First-principles data

Compound	Functional	Total magnetic moment per atom [μ_B/atom]
spinel CuS₄V₂	PBE+U	0.4